DFT results

Compound & System & Theory & Remark & Result \\
\hline
diffusion of the interstitial N along the Σ3 (112)[1-10] symmetric tilt grain boundary in CsCl-type RuAl & - & RPBE & not checked against measurements & [1$\bar{1}$0] migration barrier 1.74 eV; [11$\bar{1}$] migration barrier 2.28 eV; lowest activation energy for migration along the boundary minus that in the bulk 0.10 eV; migration barrier in the easiest direction minus the bulk's, plus the segregation energy -0.86 eV \\
HCl(ads) → Cl(ads) + H(ads) on Rh(211) with 5.6 Cl atoms per nm² preadsorbed & 1.07 nm² surface supercell & r2SCAN+rVV10//rev-vdW-DF2 & the same calculation in rev-vdW-DF2 missed its lab check on clean surfaces' barriers; any barrier to entering the layer is left out; the slab's lower magnetic state isn't used & transition-state energy referenced to the vapor-phase reactant -0.56 eV \\